Task: estimate the DFT (PBEsol) result for SnGe4Si (P3m1).
Answer: calculated gap between filled and empty levels 0.000 eV